DFT results

1. zirconium palladium germanide ZrPdGe in Pnma: PBEsol formation energy -0.98 eV atom⁻¹
2. LaTlSeTe in R3m: M06-HF computed largest energy gap near the Fermi level 6.388 eV, computed energy separation between the highest filled and lowest empty states 6.388 eV
3. YbCu2Si2 in I4/mmm: r²SCAN (remark: doubtful) electronic density of states near the Fermi level (within about 0.2 eV) 1.114 states/eV per atom
4. HgZn5S3Te3 in P3m1, Al substituting for Zn (site 1 of 5), 1 in 15: r²SCAN (remark: doubtful) total magnetic moment per cell 0.396 μB, largest on-site spin moment 0.039 μB
5. (0 0 1)-oriented NaInSi2O6 surface in C2/c, 7.7 Å slab: HSE06 E_vac − E_CBM 3.85 eV
6. intermetallic Ti3Al2 in R-3m, neutral Ti monovacancy (VTi) (next to 6 Al and 8 Ti), 35-atom supercell, Ti-rich conditions: r²SCAN defect formation enthalpy ΔHf 2.39 eV
7. In4Ga2AsSb5 in P3m1, neutral Sb-on-In antisite (SbIn) (site 1 of 4), 36-atom host supercell: r²SCAN computed energy separation between the highest filled and lowest empty states 0.000 eV
8. (1 1 0)-oriented intermetallic ZrPd2In surface in P4/mmm, 4.8 Å slab: PBEsol+DMFT long-time d-shell moment in the paramagnet (maximum over sites) 0.021 μB, highest instantaneous on-site magnetic moment of the d electrons 0.777 μB, quasiparticle mass enhancement 1/Z 1.011
9. tin germanide SnGe3 in R-3: r²SCAN formation energy 0.16 eV atom⁻¹
10. scandium indium nitride Sc2InN in P63/mmc: PBEsol (remark: without LO-TO splitting) highest optical phonon frequency at Γ 473 cm^-1
11. intermetallic YbNiAl in P-62m: HSE06 computed band gap 0.00 eV
12. intermetallic HfCo4Ga3 in P4/mmm: MS2 volume per atom 12.4 Å³ per atom